According to r2SCAN+U+rVV10, CrSbF10 (P2_1/c) (remark: without LO-TO splitting) has a highest zone-center phonon of 839 cm-1.